Cd3ZnTe2S2 [Pmm2, no. 25] | vdW-DF-cx | volume: 28.3 Å³/atom